At the r²SCAN level, HfSi (hafnium monosilicide) (space group Cmcm) shows a formation energy of -0.85 eV atom⁻¹. In experiments on HfSi (Pnma), the formation enthalpy is -142 kJ/mol (298 K). According to r²SCAN, Cd3Be2STe4 (space group R3m) (remark: without LO-TO splitting) has a highest Γ-point phonon frequency of 513 cm⁻¹. According to LDA, Ga3AlSbP3 (space group Pm) has an atomic volume of 21.8 Å³/atom. At the PET-MAD-S 1.6 (machine-learned potential) level, BeCsAs (space group P-6m2) shows an atomic volume of 26.1 Å³/atom.